DFT results

Calculations on chalcopyrite MgGeSb2 with r2SCAN and r2SCAN+rVV10 (remark: signs depend on the cell's orientation) yield an EO coefficient r63 of -8.04 pm/V and an EO coefficient r41 of -7.43 pm/V.